Computed values

Q: What does r2SCAN+U give for the (100) surface of MnTiO4 in Cmmm?
A: The E_surf is 1.0 J m⁻².

Q: What does r2SCAN meta-GGA give for the Th3As4(1 1 0) surface in P4/nmm?
A: The E_vac − E_F is 3.3 eV.

Task: estimate the r2SCAN meta-GGA result for Ca3CoN3 in P63/m.
Answer: V/N 16 Å3/atom

Task: estimate the HSE06 hybrid DFT result for NaCaTa2O4F in P-6c2.
Answer: calculated band-gap energy 2.5 eV